Calculated properties

BeZn$_2$ in I4/mmm by PET-OMat-S (machine-learned potential) (remark: without LO-TO splitting) => highest optical phonon frequency at Γ 335 1/cm
ZnAl2SnN4 in I-4 by r2SCAN (remark: without LO-TO splitting) => highest optical phonon frequency at Γ 714 1/cm
cubic MgO$_2$, -3% biaxial strain parallel to (001) by SevenNet-0 (machine-learned potential) (remark: without LO-TO splitting) => highest optical phonon frequency at Γ 735 1/cm
Ca$_8$GeP$_2$Sn in I4/mmm by LDA (remark: without LO-TO splitting) => highest optical phonon frequency at Γ 228 1/cm